Computed values

According to DFT (r2SCAN), orthorhombic TiIrGa$_{2}$ (space group #63) has a CIE 1976 lightness of 76, a CIE 1976 a* coordinate of 6, a color parameter b* of 0.00 and a metric chroma C*$_{ab}$ of 6. According to DFT (r2SCAN), trigonal Hf$_{2}$Rh$_{3}$Ga (space group #164) has a CIE 1976 lightness of 67, a CIE 1976 a* coordinate of 2, a color parameter b* of -5 and a metric chroma C*$_{ab}$ of 5. According to DFT (r2SCAN), Sc2RhCuIn4 (space group Amm2) has a CIE 1976 lightness of 75, a CIE 1976 a* coordinate of 3, a color parameter b* of -2 and a metric chroma C*$_{ab}$ of 3. At the DFT (r2SCAN) level, tetragonal Mg$_{4}$Au$_{5}$Ge (space group #123) shows a CIE 1976 lightness of 92, a CIE 1976 a* coordinate of 0.00, a color parameter b* of 0.00 and a metric chroma C*$_{ab}$ of 0.00. According to DFT (r2SCAN), tetragonal Sr$_{2}$RuPt$_{3}$Ge$_{4}$ (space group #115) has a CIE 1976 lightness of 81, a CIE 1976 a* coordinate of -2, a color parameter b* of 11 and a metric chroma C*$_{ab}$ of 12. According to DFT (r2SCAN), cubic VFe (space group #221) has a CIE 1976 lightness of 74, a CIE 1976 a* coordinate of 2, a color parameter b* of -5 and a metric chroma C*$_{ab}$ of 6. According to DFT (r2SCAN), tetragonal TiTaMnFe (space group #99) has a CIE 1976 lightness of 81, a CIE 1976 a* coordinate of 0.00, a color parameter b* of -2 and a metric chroma C*$_{ab}$ of 2. According to DFT (r2SCAN), tetragonal NiZnGa$_{4}$ (space group #140) has a CIE 1976 lightness of 85, a CIE 1976 a* coordinate of 0.00, a color parameter b* of -2 and a metric chroma C*$_{ab}$ of 2. At the DFT (r2SCAN) level, tetragonal Cu$_{9}$Ga$_{2}$Ge (space group #123) shows a CIE 1976 lightness of 89, a CIE 1976 a* coordinate of -2, a color parameter b* of 15 and a metric chroma C*$_{ab}$ of 15. At the DFT (r2SCAN) level, Ni2PdPt (space group Cmmm) shows a CIE 1976 lightness of 86, a CIE 1976 a* coordinate of 0.00, a color parameter b* of 4 and a metric chroma C*$_{ab}$ of 4. At the DFT (r2SCAN) level, Ca3AgZn (space group P21/m) shows a CIE 1976 lightness of 89, a CIE 1976 a* coordinate of -2, a color parameter b* of 7 and a metric chroma C*$_{ab}$ of 7. At the DFT (r2SCAN) level, tetragonal Sc$_{5}$Pt$_{4}$Sn (space group #123) shows a CIE 1976 lightness of 76, a CIE 1976 a* coordinate of 4, a color parameter b* of 15 and a metric chroma C*$_{ab}$ of 16. At the DFT (r2SCAN) level, TiAg4Zn5 (space group P4/mmm) shows a CIE 1976 lightness of 85, a CIE 1976 a* coordinate of -3, a color parameter b* of 4 and a metric chroma C*$_{ab}$ of 5. According to DFT (r2SCAN), ScCuAuZn (space group F-43m) has a CIE 1976 lightness of 78, a CIE 1976 a* coordinate of 12, a color parameter b* of 20 and a metric chroma C*$_{ab}$ of 24. At the DFT (r2SCAN) level, monoclinic Mg$_{2}$Pd$_{3}$Ga$_{2}$ (space group #12) shows a CIE 1976 lightness of 84, a CIE 1976 a* coordinate of 3, a color parameter b* of 11 and a metric chroma C*$_{ab}$ of 11. According to DFT (r2SCAN), orthorhombic Ag2HgGeO4 (space group Fmm2) has a CIE 1976 lightness of 45, a CIE 1976 a* coordinate of 1, a color parameter b* of -1 and a metric chroma C*$_{ab}$ of 1. At the DFT (r2SCAN) level, monoclinic La$_{3}$Pd$_{4}$Ag$_{2}$ (space group #12) shows a CIE 1976 lightness of 73, a CIE 1976 a* coordinate of 2, a color parameter b* of 0.00 and a metric chroma C*$_{ab}$ of 2. At the DFT (r2SCAN) level, orthorhombic Pd$_{3}$GaBi$_{2}$ (space group #36) shows a CIE 1976 lightness of 82, a CIE 1976 a* coordinate of 1, a color parameter b* of 3 and a metric chroma C*$_{ab}$ of 4. According to DFT (r2SCAN), orthorhombic Sc$_{2}$SiSb (space group #63) has a CIE 1976 lightness of 74, a CIE 1976 a* coordinate of -3, a color parameter b* of 3 and a metric chroma C*$_{ab}$ of 4. At the DFT (r2SCAN) level, tetragonal Ba$_{2}$PtO$_{4}$ (space group #139) shows a CIE 1976 lightness of 59, a CIE 1976 a* coordinate of -11, a color parameter b* of 35 and a metric chroma C*$_{ab}$ of 37. According to DFT (r2SCAN), rhombohedral Li$_{3}$Al$_{2}$ (space group #166) has a CIE 1976 lightness of 79, a CIE 1976 a* coordinate of -4, a color parameter b* of -4 and a metric chroma C*$_{ab}$ of 5. According to DFT (r2SCAN), orthorhombic Hf$_{2}$Ir$_{5}$Pt (space group #55) has a CIE 1976 lightness of 75, a CIE 1976 a* coordinate of 1, a color parameter b* of 0.00 and a metric chroma C*$_{ab}$ of 1. According to DFT (r2SCAN), orthorhombic Ca$_{3}$Mg$_{3}$In$_{8}$ (space group #71) has a CIE 1976 lightness of 86, a CIE 1976 a* coordinate of -1, a color parameter b* of -1 and a metric chroma C*$_{ab}$ of 2. At the DFT (r2SCAN) level, orthorhombic TiFePd$_{4}$ (space group #65) shows a CIE 1976 lightness of 81, a CIE 1976 a* coordinate of 2, a color parameter b* of -4 and a metric chroma C*$_{ab}$ of 4. According to DFT (r2SCAN), monoclinic SrMgAu$_{11}$ (space group #12) has a CIE 1976 lightness of 86, a CIE 1976 a* coordinate of -1, a color parameter b* of 17 and a metric chroma C*$_{ab}$ of 17. At the DFT (r2SCAN) level, YRhBN (space group P4/nmm) shows a CIE 1976 lightness of 71, a CIE 1976 a* coordinate of -3, a color parameter b* of 11 and a metric chroma C*$_{ab}$ of 11. According to DFT (r2SCAN), monoclinic Sr$_{2}$CeBiO$_{6}$ (space group #14) has a CIE 1976 lightness of 45, a CIE 1976 a* coordinate of 15, a color parameter b* of 6 and a metric chroma C*$_{ab}$ of 16. According to DFT (r2SCAN), orthorhombic ordered BaGa$_{1.5}$Al$_{0.5}$ (space group #69) has a CIE 1976 lightness of 63, a CIE 1976 a* coordinate of -2, a color parameter b* of -17 and a metric chroma C*$_{ab}$ of 17. According to DFT (r2SCAN), hexagonal Y$_{3}$Mg$_{3}$RhGa$_{2}$ (space group #189) has a CIE 1976 lightness of 82, a CIE 1976 a* coordinate of -11, a color parameter b* of 13 and a metric chroma C*$_{ab}$ of 17. According to r2SCAN+rVV10, hexagonal K$_{2}$Zn$_{2}$BiAs (space group #187) has a CIE 1976 lightness of 66, a CIE 1976 a* coordinate of -4, a color parameter b* of -2 and a metric chroma C*$_{ab}$ of 4. At the DFT (r2SCAN) level, tetragonal SrNiIn$_{3}$ (space group #107) shows a CIE 1976 lightness of 77, a CIE 1976 a* coordinate of 7, a color parameter b* of -6 and a metric chroma C*$_{ab}$ of 9. According to DFT (r2SCAN), cubic CaAu$_{2}$Bi (space group #225) has a CIE 1976 lightness of 82, a CIE 1976 a* coordinate of 6, a color parameter b* of -1 and a metric chroma C*$_{ab}$ of 7.